First-principles data

With DFT-r2SCAN, we obtain for ordered CdSe$_{0.2}$S$_{0.8}$ in I4/m, no. 87 a formation energy from the elements of -0.71 eV/atom.
With DFT-r2SCAN, we obtain for a neutral nitrogen vacancy (V$_{N}$) in ordered Hf$_{0.25}$Ti$_{0.75}$N in Cmmm, no. 65 (in the nitrogen-rich limit) a defect formation enthalpy ΔH$_{f}$ of 3.03 eV.